Calculated properties

Q: What does HSE06 give for RuLiF6 [P312, no. 149] ((11-20)-plane biaxial strain: +3%)?
A: The lowest optical phonon at the zone centre (negative if imaginary) is 97.11 cm⁻¹.

Q: What does HISS give for CdSiGeO5 [C2/c, no. 15]?
A: The lowest optical phonon at the zone centre (negative if imaginary) is 33.74 cm⁻¹.

Q: What does SevenNet-0 (machine-learned potential) give for Ga4NP2As [Cm, no. 8] ((001)-plane biaxial strain: +1.2%)?
A: The lowest optical phonon at the zone centre (negative if imaginary) is 68.32 cm⁻¹.

Task: estimate the GFN1-xTB (tight binding) result for Si2CN4 [Aea2].
Answer: lowest optical phonon at the zone centre (negative if imaginary) 121.5 cm⁻¹